At the r²SCAN level, an extra O atom in amorphous Hf41Si11N48 (in one cell, at the highest saddle of the easiest endless path, with nearby atoms Si 1.90, Hf 2.02, Hf 2.15 Å away) (remark: a learned potential made the glass) shows an imaginary vibrational frequency of O in the fixed host, lowest of three modes of 109 cm^-1, a vibrational wavenumber of O in the frozen host (intermediate of three modes) of 302 cm^-1 and a highest of the three normal-mode frequencies of oxygen in a rigid host of 532 cm^-1.